Calculated properties

cubic GaCo$_{4}$Lu (F$\bar{4}$3m); PBEsol+SOC; density of states N(E) averaged over approximately E$_{F}$ ± 0.2 eV 1.396 states/eV per atom; largest local spin magnetic moment μ$_{spin}$ 1.222 Bohr magnetons; largest orbital moment magnitude on any atom 0.090 Bohr magnetons
Cs2Mg4Se3S (Amm2); DFT-r2SCAN; density of states N(E) averaged over approximately E$_{F}$ ± 0.2 eV 0.255 states/eV per atom
trigonal MoV$_{2}$S$_{5}$Te (P3m1), on the lattice of W2MoS5Te; DFT (LDA); density of states N(E) averaged over approximately E$_{F}$ ± 0.2 eV 0.553 states/eV per atom; spin polarisation near the Fermi level -31.72 %; largest local spin magnetic moment μ$_{spin}$ 0.611 Bohr magnetons
hexagonal Sn$_{3}$Au$_{2}$Sc$_{3}$ (P$\bar{6}$2m); DFT-PBEsol; density of states N(E) averaged over approximately E$_{F}$ ± 0.2 eV 0.549 states/eV per atom; Voigt–Reuss–Hill shear modulus 47.58 GPa; polycrystalline Young's modulus (Hill) 121.8 GPa; second-order elastic constant C$_{11}$ 159.3 GPa; second-order elastic constant C$_{12}$ 60.97 GPa; second-order elastic constant C$_{13}$ 69.78 GPa
trigonal ZrHfO (P3m1), +1.2% shear strain between [0001] and [1-100]; OFR2; density of states N(E) averaged over approximately E$_{F}$ ± 0.2 eV 0.268 states/eV per atom; mean carrier speed at the Fermi energy 5.740 10⁵ m/s
tetragonal InTi$_{2}$Hf (P4/mmm); TM; density of states N(E) averaged over approximately E$_{F}$ ± 0.2 eV 0.994 states/eV per atom
orthorhombic Sc$_{3}$S (Cmcm); DFT-PBEsol; density of states N(E) averaged over approximately E$_{F}$ ± 0.2 eV 0.937 states/eV per atom; Voigt–Reuss–Hill shear modulus 47.61 GPa; polycrystalline Young's modulus (Hill) 118.6 GPa; Poisson's ratio (Voigt–Reuss–Hill average) 0.246; longitudinal sound velocity v$_{l}$ (polycrystalline) 6.266 km s⁻¹; transverse wave speed c$_{T}$ in a polycrystalline solid 3.638 km s⁻¹
hcp copper (P6$_{3}$/mmc); DFT-HSE06; density of states N(E) averaged over approximately E$_{F}$ ± 0.2 eV 0.245 states/eV per atom; mean carrier speed at the Fermi energy 13.39 10⁵ m/s
tetragonal Pd$_{3}$CaB (P4mm), +4.5% shear strain between [001] and [110]; r2SCAN+SOC; density of states N(E) averaged over approximately E$_{F}$ ± 0.2 eV 0.347 states/eV per atom; strain energy per atom 1.281 meV atom⁻¹; shear component of the stress tensor 0.580 GPa
hexagonal Ti$_{5}$Mg (P$\bar{6}$m2), at 10 GPa; OFR2; density of states N(E) averaged over approximately E$_{F}$ ± 0.2 eV 0.893 states/eV per atom
Pt3SeS3Te2 (P3m1), +1.2% biaxial strain in the (0001) plane; r2SCAN+D3(BJ); density of states N(E) averaged over approximately E$_{F}$ ± 0.2 eV 0.365 states/eV per atom; strain energy per atom 3.227 meV atom⁻¹; mean in-plane stress (negative in compression) 2.050 GPa
Ta2GaC MAX phase (P63/mmc), -1.2% uniaxial strain along [1-100]; DFT-PBEsol; density of states N(E) averaged over approximately E$_{F}$ ± 0.2 eV 0.372 states/eV per atom; strain energy per atom 1.516 meV atom⁻¹; uniaxial tensile stress (negative in compression) -3.132 GPa
monoclinic Sn$_{4}$Au$_{3}$ (C2/m); DFT (LDA); density of states N(E) averaged over approximately E$_{F}$ ± 0.2 eV 0.377 states/eV per atom
tetragonal Ga$_{2}$IrRuLu (I$\bar{4}$m2); DFT-PBEsol; density of states N(E) averaged over approximately E$_{F}$ ± 0.2 eV 0.425 states/eV per atom; Voigt–Reuss–Hill shear modulus 21.32 GPa; polycrystalline Young's modulus (Hill) 60.97 GPa; second-order elastic constant C$_{11}$ 175.0 GPa; second-order elastic constant C$_{12}$ 117.6 GPa; second-order elastic constant C$_{13}$ 133.9 GPa
tetragonal Al$_{3}$W$_{2}$ (P4/m); DFT-HSE06; density of states N(E) averaged over approximately E$_{F}$ ± 0.2 eV 0.460 states/eV per atom
Nb2InC MAX phase (P63/mmc); DFT (LDA); density of states N(E) averaged over approximately E$_{F}$ ± 0.2 eV 0.433 states/eV per atom
orthorhombic FeReB$_{2}$ (Amm2); optB88-vdW; density of states N(E) averaged over approximately E$_{F}$ ± 0.2 eV 0.615 states/eV per atom; mean carrier speed at the Fermi energy 3.313 10⁵ m/s; spin polarisation near the Fermi level -39.88 %; largest local spin magnetic moment μ$_{spin}$ 1.475 Bohr magnetons
tetragonal TiHfSi (P4/nmm); WC; density of states N(E) averaged over approximately E$_{F}$ ± 0.2 eV 0.839 states/eV per atom
rhombohedral CuIr$_{2}$Ba (R3m); DFT-r2SCAN; density of states N(E) averaged over approximately E$_{F}$ ± 0.2 eV 1.022 states/eV per atom; mean carrier speed at the Fermi energy 2.479 10⁵ m/s
monoclinic TiZr$_{2}$Se$_{6}$ (C2/m); rev-vdW-DF2; density of states N(E) averaged over approximately E$_{F}$ ± 0.2 eV 0.152 states/eV per atom
hexagonal NiRu$_{5}$ (P$\bar{6}$m2), +2.4% uniaxial strain along [1-100]; DFT-r2SCAN; density of states N(E) averaged over approximately E$_{F}$ ± 0.2 eV 0.922 states/eV per atom; strain energy per atom 10.11 meV atom⁻¹; uniaxial tensile stress (negative in compression) 10.21 GPa
Sc3CuO (Pm-3m); DFT-PBEsol; density of states N(E) averaged over approximately E$_{F}$ ± 0.2 eV 1.026 states/eV per atom; Voigt–Reuss–Hill shear modulus 67.59 GPa; polycrystalline Young's modulus (Hill) 169.0 GPa; second-order elastic constant C$_{11}$ 207.9 GPa; second-order elastic constant C$_{12}$ 65.33 GPa; second-order elastic constant C$_{44}$ 65.24 GPa
cubic Au$_{3}$AsSe$_{4}$ (P$\bar{4}$3m); DFT-r2SCAN; density of states N(E) averaged over approximately E$_{F}$ ± 0.2 eV 0.514 states/eV per atom
trigonal Ag$_{2}$LaSrSi$_{2}$ (P$\bar{3}$m1); DFT-r2SCAN; density of states N(E) averaged over approximately E$_{F}$ ± 0.2 eV 0.419 states/eV per atom; intraband plasma frequency ω$_{p}$ (isotropic average) 3.240 eV; intraband plasma energy for polarisation parallel to the basal plane 3.939 eV; intraband plasma frequency ω$_{p}$ (E ∥ c) 0.680 eV; orientation-averaged ρλ product 27.14 10⁻¹⁶ Ω m²; basal-plane ρλ 18.36 10⁻¹⁶ Ω m²